Fm-3m BaO(100) on Fm-3m MnO(100) was studied in r2SCAN+rVV10, where its W_sep equals 0.683 J m⁻², its minimum interfacial distance equals 1.99 Å and its dipole-induced potential shift at the interface equals -1.08 eV.

Ta7C3 (space group C2/m) was studied in r2SCAN, where its density ρ equals 15.10 g/cm³, its decomposition energy (negative if stable) equals 40 meV atom⁻¹, its cohesive energy of the solid equals 8.44 eV per atom and its DOS at EF equals 0.26 per eV per atom.

Ta3W2SiB2 (space group I4cm) was studied in r2SCAN, where its magnetic moment equals 0.0 Bohr magnetons per atom.

Within r2SCAN+rVV10, SnS2(0001)/WSe2(0001) is found to have a W_sep of 0.263 J m⁻², a minimum interfacial distance of 3.56 Å and a dipole-induced potential shift at the interface of 0.415 eV.

Within r2SCAN+rVV10, bilayer AlTe (remark: this method failed a lab check: work of separation) is found to have a work of separation W_sep of 0.218 J m⁻².

magnetoplumbite-type SrGa6Al6O19 was studied in r2SCAN, where its ΔHf equals -2.8 eV per atom.

Within r2SCAN+rVV10 with HSE06 band edges, Mo2N(101)/CdF2(111) (remark: this method failed a lab check: a barrier's change between two metals on one substrate) is found to have a φBn of 0.0507 eV and a φBp of 5.17 eV.

Within r2SCAN+rVV10, MgO(100)/MgSe2(100) is found to have a W_sep of 0.375 J m⁻², a minimum interfacial distance of 2.89 Å and a dipole-induced potential shift at the interface of -0.212 eV.

Within r2SCAN, beta-La is found to have a magnetic moment of 0.0 Bohr magnetons per atom.

Within r2SCAN+rVV10 with HSE06 band edges, the Ga2O3(010) (β-gallia structure)–Os(0001) interface is found to have a φBn of 1.13 eV.

Within r2SCAN+rVV10, PdAs2(100)/Zn2SnO4(001) [spinel (100)] (remark: this method failed a lab check: work of separation) is found to have a W_sep of 1.09 J m⁻².

NaBr(110)/SnF3(100), fit 2 was studied in r2SCAN+rVV10, where its W_sep equals 0.492 J m⁻², its minimum interfacial distance equals 2.35 Å and its dipole-induced potential shift at the interface equals -1.21 eV.